DFT results

Experiment gives unstrained HgI2 (P42/nmc) a refractive index of 2.7 (at 589 nm, higher of two listed values). When alpha-HgI2 (P42/nmc) (+2.4% biaxial strain in the (001) plane) is calculated with DFT (LDA) (remark: doubtful), the ε_∞ (isotropic average) is 6.873 and the isotropically averaged refractive index n(λ → ∞) is 2.622. When ordered W0.75Mo0.25O3 (#107) (uniaxially strained by -0.8% along [110]) is calculated with DFT-PBEsol, the E_strained − E_unstrained is 0.649 meV atom⁻¹ and the σ_uniaxial (tensile > 0) is -1.727 GPa.